Engel's salt (KMgH9C2O10); r2SCAN meta-GGA; C44: 27.7 GPa; C55: 22.1 GPa; C66: 20.1 GPa; C14: -3.8 GPa; C15: 6.4 GPa; C16: -0.2 GPa
Sc2Se3 in R-3m; r2SCAN+rVV10 (remark: elastically unstable); C11: 99.4 GPa; C12: 24.1 GPa; C13: 8.2 GPa; C33: 34.6 GPa; C44: -5.8 GPa; C14: -0.2 GPa